Calculated properties

InRbSe [Cmcm, No. 63]; r2SCANh; calculated band gap: 0.6 eV
Cu3C [P6322]; vdW-DF-C09; elastic constant C33: 193.1 GPa; elastic constant C44: 25.52 GPa; Poisson's ratio (Hill average): 0.436; longitudinal speed of sound in a polycrystal: 5.032 km/s; transverse speed of sound in a polycrystal: 1.691 km/s; elastic Debye temperature: 260.0 K